| Compound | Space group | System | Method | d_min(Zn–X) in bulk, X = any neighboring atom, charge state -1 [Å] | Löwdin atomic charge on Zn in the bulk (q = -1) [e] |
|---|---|---|---|---|---|
| AlSb | F-43m, #216 | Zn_Al at the Sb core of the 30° Shockley partial dislocation, Burgers vector 1/6⟨112⟩, line along ⟨110⟩, glide plane (111), core structure: glide set, with its core atoms paired along the line, one defect per 17.5 Å of line | r²SCAN | 2.64 | 1.17 |